triclinic Tc2As3P5 (space group P1) by PET-OMat-S (machine-learned potential) → lowest optical phonon frequency at Γ (imaginary shown as negative) 103.3 1/cm
tetragonal BaRuAs (space group P4/nmm), (001)-plane biaxial strain: +1% by PBEsol → volume per atom 28 Å^3/atom
orthorhombic IrNi5 (space group Cmmm), (010)-plane biaxial strain: -1.5% by r2SCAN (remark: without LO-TO splitting) → highest optical phonon frequency at Γ 287 1/cm
triclinic In2TiAlSb2P2 (space group P1) by PBEsol → density of electronic states g(E) within roughly 0.2 eV on either side of the Fermi level 0.431 states/eV per atom, spin polarization around the Fermi energy 68.73 %, maximum local spin moment 0.631 μ_B